First-principles data

crystal, space group, system, method, remark, result
C6H8CdI2N4, C2/c, "(201) surface, ending in H over H (out of NH), C, C, half a plane of I, C, N (out of NH), H and N", r2SCAN+rVV10, -, surface energy σ 0.14 J m⁻²
bismuth oxyselenide, No. 15, excess electron self-trapped as a small polaron, r2SCAN+rVV10, no self-trapped carrier was found, energy gain of the trapped state over the delocalized state 0.00 eV
thallium zinc phosphate, No. 4, "(100) slab, top layer Tl, then O, from the bulk band edges", HSE06, -, VBM depth below vacuum 7.05 eV
manganese antimony telluride, No. 12, "(010) slab, top layer MnSb2Te4, then MnSb2Te4", r2SCAN+rVV10, -, calculated band gap energy at the crystal face 0.58 eV
cuprous aluminum tetrabromide, No. 112, point defect Ti_Al, HSE06, -, transition level ε(+1/0) measured from the VBM 0.64 eV; transition level ε(+1/0) measured down from the CBM 3.35 eV; transition level ε(0/−1) measured from the VBM 2.76 eV; transition level ε(0/−1) measured down from the CBM 1.23 eV
magnesium selenate, No. 63, "point defect F_O, 8f (0, 0.24, 0.04)", DD-RSH-CAM, -, transition level ε(+1/−1) measured from the VBM 4.57 eV; transition level ε(+1/−1) measured down from the CBM 3.50 eV
BaPtGe3, I4mm, "(001) surface, ending in Pt over 2 Ge", r2SCAN, -, work function φ 4.99 eV
Ta4Rh5, I4/mmm, "(301) surface, ending in Ta over Ta2Rh5", r2SCAN, -, surface energy σ 2.35 J m⁻²
anatase titanium(IV) oxide, -, (Al_Ti + V_O) complex, HSE06, -, transition level ε(+2/+1) measured from the VBM 0.58 eV; transition level ε(+2/+1) measured down from the CBM 3.07 eV
strontium molybdenum nitride SrMoN3, No. 1, "point defect V_Mo, 1a position with (x, y, z) = (0.48, 0.51, 0.98)", r2SCAN with HSE06 band edges, further charges may be stable, "E_ZPL (electron capture, initial charge +3) 0.86 eV; reorganisation energy λ for electron capture by a centre of charge +3 0.39 eV; avg. phonon energy (e⁻ capture at q = +3) 58 meV; classical ΔEb for nonradiative electron capture at charge +3 0.15 eV; photoluminescence peak energy for radiative recombination of a conduction-band electron with the defect in charge state +3 0.48 eV; 300 K emission peak width (FWHM) for capture of a CBM electron by the +3 charge state 0.39 eV"
orthorhombic perovskite lanthanum indium oxide, -, "(001) slab, top layer 2 O, then O, from the bulk band edges", HSE06, -, VBM depth below vacuum 6.36 eV
intermetallic SmPdSn, No. 62, "(100) slab, top layer Sm, then PdSn", r2SCAN, -, mean of the two principal surface stresses (tension positive) 0.7 N/m
ThCr2Si2-type ScCo2Si2, -, "(103) slab, top layer Co, then Si", r2SCAN, -, surface energy σ 2.06 J m⁻²
intermetallic GdAl3, No. 166, "(0001) slab, top layer Gd, then 3 Al", r2SCAN, -, local magnetic moment of the topmost Gd atoms 7.23 Bohr magnetons
hexagonal delafossite copper scandium oxide, -, "point defect V_Cu, growth conditions most conducive to defect formation", r2SCAN with HSE06 band edges, further charges may be stable, defect formation energy at mid-gap 0.19 eV
ordered inverse spinel dimagnesium titanate, -, -, r2SCAN, -, shortest Ti–O bond length 1.89 Å; shortest Mg–O bond length 1.98 Å
KNa2P3O9, No. 2, "(100) slab, top layer O, then KO2, from the bulk band edges", HSE06, -, VBM depth below vacuum 7.97 eV
magnesium scandium iodide MgSc2I6, No. 12, -, r2SCAN+rVV10, -, calculated band gap energy Eg of the free-standing monolayer 0.30 eV; calculated energy gap of an isolated layer including spin–orbit effects 0.30 eV
strontium platinum germanide Sr2Pt2Ge, No. 43, "(010) slab, top layer half a layer of Ge, then Sr", r2SCAN, -, mean of the two principal surface stresses (tension positive) 1.4 N/m
novgorodovaite (Ca2(C2O4)Cl2·2H2O), -, "point defect V_Ca, in equilibrium with the host's decomposition products", r2SCAN with HSE06 band edges, further charges may be stable, ΔEf(q = 0) with the Fermi energy at the VBM 2.71 eV; ΔEf(q = -1) with the Fermi energy at the VBM 6.20 eV; ΔEf(q = -2) with the Fermi energy at the VBM 8.40 eV
barium mercury selenide BaHgSe2, No. 26, "point defect Mn_Hg, Wyckoff site 2b, x = 0.5, y = 0.14, z = 0.51", r2SCAN+rVV10 with HSE06 band edges, -, transition level ε(+2/+1) measured from the VBM 0.07 eV; transition level ε(+2/+1) measured down from the CBM 1.49 eV; transition level ε(+1/0) measured from the VBM 0.35 eV; transition level ε(+1/0) measured down from the CBM 1.22 eV
zirconium sulfide Zr21S8, No. 87, "(001) slab, top layer Zr21S8, then Zr21S8", r2SCAN, -, mean of the two principal surface stresses (tension positive) 1.7 N/m
Ba3GaS4Br, Pnma, "(010) surface, ending in Ba over S, from the bulk band edges", r2SCAN+rVV10, -, electron affinity (EA) 0.58 eV
CdSO4·H2O, No. 14, "point defect Cl_O, on the 4e position, fractional coordinates 0.28, 0.1, 0.23", HSE06, -, transition level ε(+1/−1) measured from the VBM 3.88 eV; transition level ε(+1/−1) measured down from the CBM 1.75 eV
GaCr(BO3)2, No. 148, "(01-12) slab, top layer half a layer of O, then half a layer of B2O2, half a layer of O and GaCr", r2SCAN+U, -, energy of filled surface states above the top of the valence band 0.82 eV; empty surface state depth below EC 0.10 eV; mean of the two principal surface stresses (tension positive) 2.0 N/m
strontium tin vanadium oxide SrSnV2O8, No. 15, point defect Al_Sn, r2SCAN with HSE06 band edges, -, 300 K emission peak width (FWHM) for capture of a CBM electron by the 0 charge state 0.65 eV
mercury cadmium sulfide HgCd2S3, No. 36, point defect V_Hg, r2SCAN+rVV10 with HSE06 band edges, further charges may be stable, "E_ZPL (electron capture, initial charge +2) 0.83 eV; reorganisation energy λ for electron capture by a centre of charge +2 1.07 eV"
CaAu3Ga, Pa-3, "(111) surface, ending in 3 Au over 3 Ga", r2SCAN, -, surface energy σ 0.92 J m⁻²
LaMg2NbN4, Pmn21, "Zr on La's site, in the growth that favours it most", r2SCAN with HSE06 band edges, further charges may be stable, ΔEf(q = +1) with the Fermi energy at the VBM -1.15 eV; ΔEf(q = 0) with the Fermi energy at the VBM 1.75 eV
pyrochlore bismuth platinate, -, "(111) slab, top layer 3 O, then O, from the bulk band edges", HSE06, -, electron affinity (EA) 4.65 eV
InGeS3, No. 162, point defect N_S, r2SCAN+rVV10 with HSE06 band edges, -, "no-phonon line energy for hole trapping by the defect in charge state -1 0.96 eV; relaxation energy E_rel (hole capture, initial charge -1) 0.45 eV; mean phonon energy Eph for capture of a hole by the -1 charge state 27 meV; Huang–Rhys factor (lower bound) for hole capture in the -1 charge state 16.6; classical barrier for nonradiative hole capture in charge state -1 0.14 eV; PL band maximum ħω_max for radiative capture of a VBM hole in charge state -1 0.51 eV"
palladium chromium telluride PdCr2Te4, No. 227, "neutral point defect V_Pd, at the Pd-rich extreme", r2SCAN+rVV10, -, energy of formation 0.54 eV